wurtzite-type ZnO with beryllium substituted on 8.33% of the cation sites ((0001) film under +1% biaxial strain, one quasirandom Zn₄₄Be₄O₄₈ supercell, lowest of the unconstrained polarization-reversal paths found, 48 f.u. reversed) was studied in GGA-PBEsol (remark: not checked against measurements), where its ferroelectric switching energy barrier equals 53.3 meV per formula unit.
Within r2SCAN on r2SCAN+rVV10 geometries, the reaction B-O + HBr → B-Br + H-O of one molecule with one B-O bond in borophosphosilicate glass with three B and two P to 14 Si (modelled as Si28B6P4O75) (at one 1.35 Å bond picked as typical, with the attacked B bonded to 3 O, and the leaving O to 1 B and 1 Si at an angle of 142° to the bond) (remark: barely checked against measurements; the glass is a bond-switching model; probably about 0.2 eV too low, to judge by coupled cluster on molecules; the highest of 2 saddles) is found to have a saddle-point energy (isolated molecule + pristine glass taken as zero) of 1.87 eV and an activation energy Ea from the lowest-energy pre-reaction state at the bond of 1.62 eV.